Simulation summary

crystal & space group & functional & mean Bader basin volume V_Bader of Ba [Å³] & mean Bader basin volume V_Bader of Mn [Å³] & mean Bader basin volume V_Bader of Ga [Å³] & mean Bader basin volume V_Bader of Te [Å³] \\
\hline
Ba₂MnGaTe₅ & Cmc2₁ & r2SCAN+rVV10 & 28.4 & 15.0 & 17.8 & 43.3 \\